crystal, symmetry, case, theory, remark, result
amorphous Si2N2O, -, "reaction Si-O + H2O → Si-OH + H-O of one molecule with one Si-O bond, at one 1.64 Å bond picked as typical, with the attacked Si bonded to 1 O and 3 N, and the leaving O to 2 Si at an angle of 128° to the bond", PBE0-D3(BJ) on r2SCAN+rVV10 geometries, a learned potential made the glass, "calculated gap of the cell at Γ (before the molecule comes) 5.38 eV; calculated gap of the cell at Γ (with the molecule beside it, before it reacts) 5.38 eV"
zinc-blende GaP, F-43m, "Ge on P's site, in the growth that favours it most, with chemical potentials relative to the elements of 0 eV for Ge and -1.05 eV for P", r2SCAN with HSE06 band edges, not checked against measurements, formation energy with Fermi level at valence band top (charge 0) 1.18 eV; formation energy with Fermi level at valence band top (charge -1) 1.44 eV; formation energy with Fermi level in mid gap 0.31 eV
gas-phase reaction Sb(NHtBu)3 → Sb(NHtBu)2 + NHtBu, -, -, a collision-limit estimate on PBE0-D3(BJ), not checked against measurements, log10 of an upper bound on the high-pressure rate constant in s⁻¹ (200 °C) -6.5; log10 of an upper bound on the high-pressure rate constant in s⁻¹ (300 °C) -1.7; log10 of an upper bound on the high-pressure rate constant in s⁻¹ (400 °C) 1.7
regular network O atom close to the interface of amorphous SiO2 on amorphous InGaZnO4, -, "2.2 Å into the amorphous InGaZnO4 from interface 2, total charge +1, reaction: O-H → H on another O, sought towards the channel's middle", r2SCAN + transition-state theory with a kT/h prefactor, one path at one site in one model; the products have a lower arrangement; not checked against measurements, log10 of the zero-point-corrected reverse rate per second (at 125 °C) 9.0; log10 of the zero-point-corrected reverse rate per second (at 400 °C) 10.8
dimer-reconstructed Si(100)-(2×1) surface with each dimer atom capped by one F, -, "etch step (*Ge)2SiF2 + F2(g) → (*Ge)SiF3 + *GeF (F2 breaking the Si-Ge back bond; once the site has reacted with 1 F2; Ge in place of three of the site's Si neighbours), cell area 1.18 nm²", RPBE//r2SCAN+rVV10, not checked against measurements, "reaction energy (from the separated reactants to the product, at the best site found) -6.15 eV"
wurtzite AlN with 50% Lu on the cation sublattice, -, "zero pressure, single Al24Lu24N48 SQS realization, lowest switching path found with all atoms free to move independently, 48 f.u.", DFT (PBEsol), not checked against measurements, switching barrier 38.5 meV per formula unit
reaction Ta(N(CH3)2)5(g) + 3 Al(CH3)3(g) + 2 H2(g) → Al3Ta(s) + 5 CH3NCH2(g) + 9 CH4(g), -, -, optB88-vdW//rev-vdW-DF2, "this method missed its lab check, putting depositions too far uphill", electronic reaction energy 0.46 eV; reaction free energy with each gas at 1 bar (200 °C) -4.36 eV; reaction free energy with each gas at 1 bar (300 °C) -5.34 eV; reaction free energy with each gas at 1 bar (400 °C) -6.29 eV
"Sb_Ti in Al3Ti(110) (Al-terminated, site depth 1.3 Å)", -, relaxed Sb position: off-site, BEEF-vdW on rescaled rev-vdW-DF2 geometries, the same calculation in rev-vdW-DF2 missed its lab check on pure metals, "substitution energy (Sb taken from gaseous SbH3 minus 3/2 H2, Ti returned to solid Ti) 0.43 eV; segregation energy (from the like site 4.0 Å deep, negative if this site is favored) -0.76 eV"
amorphous In-Ga-Zn-O (In:Ga:Zn = 1:1:2), -, "O atom (bonded to 1 In, 1 Ga and 1 Zn; 2.86 Å from the defect) at interstitial H (charge +1; as a hydroxyl; nearest metals Ga at 2.5 Å, Zn at 2.6 Å, Zn at 2.6 Å, Ga at 2.7 Å and In at 2.7 Å)", HSE06 on r2SCAN geometries, such values missed their lab check; a learned potential made the glass, quadrupole coupling C_Q of ¹⁷O -3.14 MHz
TiP2, "Pnma, #62", "structure optimized with r2SCAN, axes chosen so that c > a > b", HSE06 + Boltzmann transport with a constant relaxation time, the same calculation in r2SCAN missed its lab check on Hall coefficients for a constant mean free path; so anisotropic that a polycrystal's value can lie far from the mean, ordinary weak-field Hall coefficient at 295 K (negative if electron-like) (field along a) 9.10 ×10⁻¹⁰ m³/C; ordinary weak-field Hall coefficient at 295 K (negative if electron-like) (field along b) -24.5 ×10⁻¹⁰ m³/C; ordinary weak-field Hall coefficient at 295 K (negative if electron-like) (field along c) -12.4 ×10⁻¹⁰ m³/C; ordinary weak-field Hall coefficient at 295 K (negative if electron-like) (averaged over directions) -9.26 ×10⁻¹⁰ m³/C
4H-SiC, "P63mc, #186", "C-site vacancy complexed with a C-site vacancy (V_C–V_C), 4H polytype, charge +2, on the C site with 4 Si at 1.89 Å and the C site with 4 Si at 1.88 to 1.90 Å, atom: Si with 3 C at 1.84 to 1.87 Å, 2.0 Å from the defect", PBEsol ΔSCF on r2SCAN geometries, such values missed their lab check; the frozen core may make Si's shifts 10 to 20% too large, core-level Si 2p binding-energy shift (relative to the same site in the perfect crystal) 0.78 eV; core-level Si 2p binding-energy shift (relative to the mean over Si's sites in the perfect crystal) 0.81 eV
amorphous Al2O3 on amorphous SiO2, -, Al atom (bonded to 4 O at 1.73 to 1.78 Å; 4.8 Å from the defect's centre; 0.9 Å into the amorphous Al2O3 from the interface) at interstitial H (charge -1; 0.5 Å into the amorphous Al2O3 from the interface) in a stack, PBEsol ΔSCF on HSE06 geometries, atoms' shifts narrowly missed their lab check; one small model of the interface; includes a wider rearrangement of the stack; the frozen core made Al's shifts 12% off in test molecules; not converged with the cell's size, core-level Al 2p binding-energy shift (relative to the same atom without the defect) -0.32 eV; initial-state part of the Al 2p shift (relative to the same atom without the defect) -0.31 eV